DFT results

At the r2SCAN+rVV10 level, the band of the antisymmetric C-H stretch of CH3 bonded to Si (6 modes per cell) at the reacting site before the step O-SiMe3* + AlMe3 → O-AlMe2* + SiMe4 (earlier: SiMe3(NMe2) binds at O-H and loses NMe2 as HNMe2) on α-cristobalite SiO2(101) with 4.9 single silanols per nm² (1.6 nm² cell) (remark: not checked against measurements) shows an IR intensity per cell from the dynamic dipole normal to the surface of 17 km/mol.